Computed values

Formula	System	Functional	Remark	²⁷Al isotropic hyperfine coupling constant [MHz]	Axial hyperfine coupling constant b of ²⁷Al with A∥ = a + 2b [MHz]
AlN	complex formed by an Al vacancy defect and H in an interstitial position (Vac<sub>Al</sub>–H<sub>i</sub>), charge 0, spin 1, about Cs symmetry, nucleus: Al with 4 N at 1.83 to 1.92 Å, 3.15 Å from the atom with the most spin, mean of 2 alike	DFT-HSE06	the isotropic part lacks core polarization	-4.32	-0.24
corundum (Al<sub>2</sub>O<sub>3</sub>)	substitutional Fe on the Al site (Fe<sub>Al</sub>), charge +1, spin 1, about C1 symmetry, nucleus: Al with 6 O at 1.84 to 1.99 Å, 2.81 Å from the atom with the most spin	r2SCAN on HSE06 geometries	the isotropic part lacks core polarization	5.70	1.14